Simulation summary

The (11-20) facet of MgZn2Te3 (P3m1, No. 156) (6.5 Å film) was studied in PET-MAD-S 1.6 (machine-learned potential), where its specific surface energy equals 0.38 J/m2.

Within optB88-vdW, the (010) surface of Ga2AlAs3 (Imm2) (6.1 Å film) (remark: doubtful: it includes the strain energy of another functional's geometry) is found to have a specific surface energy of 0.76 J/m2.

The (001) facet of galena (lead(II) sulfide) (6.0 Å film) was studied in revTPSS (remark: doubtful: it includes the strain energy of another functional's geometry), where its specific surface energy equals 0.14 J/m2.

Experiment gives Ni (Fm-3m) a mean surface energy of 1.81 J/m² (solid-vapor, at the melting point). Within PW91, the (111) facet of nickel (Ni) (8.0 Å film) is found to have a specific surface energy of 1.89 J/m2.

The (11-20) surface of Si3C2Sn (P3m1) (5.3 Å film) was studied in rev-vdW-DF2 (remark: doubtful: it includes the strain energy of another functional's geometry), where its specific surface energy equals 0.92 J/m2.

Within GGA-PBE, the (10-10) facet of aluminum nitride (AlN) (5.4 Å film) is found to have a specific surface energy of 1.98 J/m2.

The (110) facet of FeCo4 (I4/mmm, No. 139) (3.5 Å film) was studied in EAM (force field), where its specific surface energy equals 2.04 J/m2.

The (11-20) surface of hexagonal Ag2O (P-3m1) (12.8 Å film) was studied in GGA-PBE, where its specific surface energy equals 0.79 J/m2.

The (10-10) facet of alpha-sodium disulfide (P-62m, No. 189) (11.0 Å film) was studied in GGA-PBE, where its specific surface energy equals 0.48 J/m2.

Within GGA-PBEsol, the (0001) facet of Mg3Au (P63/mmc, No. 194) (12.8 Å film) (remark: doubtful: it includes the strain energy of another functional's geometry) is found to have a specific surface energy of 0.96 J/m2.

Within GGA-PBEsol, the (010) facet of WMo (Imma, No. 74) (6.7 Å film) is found to have a specific surface energy of 3.44 J/m2.

Within r²SCAN, the (11-20) surface of Cd2SSe (R-3m) (7.8 Å film) is found to have a specific surface energy of 0.60 J/m2.

The (111) surface of γ′-Ni3Al (Pm-3m) (6.1 Å film) was studied in r²SCAN (remark: doubtful: it includes the strain energy of another functional's geometry), where its specific surface energy equals 2.09 J/m2.

The (110) facet of fct iron platinum (5.7 Å film) was studied in GGA-PBE (remark: doubtful: it includes the strain energy of another functional's geometry), where its specific surface energy equals 2.11 J/m2.

The (010) surface of Mg3NiC4 (Immm) (4.3 Å film) was studied in GGA-PBEsol, where its specific surface energy equals 0.91 J/m2.

Within r²SCAN, the (10-10) facet of D019 NbCo3 (9.0 Å film) (remark: doubtful: it includes the strain energy of another functional's geometry) is found to have a specific surface energy of 3.01 J/m2.

Within LDA, the (100) surface of Sr2HfTiO6 (I4/m) (8.3 Å film) is found to have a specific surface energy of 1.41 J/m2.

The (010) facet of strontium sulfite (SrSO3) (P21/m, No. 11) (15.7 Å film) was studied in r²SCAN, where its specific surface energy equals 0.65 J/m2.

Within PET-OMat-S (machine-learned potential), the (100) facet of Si3C2Ge (I-4m2, No. 119) (9.8 Å film) is found to have a specific surface energy of 1.09 J/m2.

Within GGA-PBEsol, the (110) facet of Ti2TaWN2 (P4mm, No. 99) (8.6 Å film) is found to have a specific surface energy of 1.60 J/m2.

Within RPBE, the (100) surface of Mn2Sb (P4/nmm) (9.7 Å film) (remark: not the ground state; doubtful: it includes the strain energy of another functional's geometry) is found to have a specific surface energy of 1.26 J/m2.

Within EAM (force field), the (110) facet of Ti2MoAl (Fm-3m, No. 225) (11.1 Å film) is found to have a specific surface energy of 1.36 J/m2.

Within r²SCAN, the (001) facet of Pd4Se (P-421c, No. 114) (5.6 Å film) is found to have a specific surface energy of 1.09 J/m2.

Within PET-OMAD-S (machine-learned potential), the (11-20) surface of Al2NP (P3m1) (8.6 Å film) is found to have a specific surface energy of 0.44 J/m2.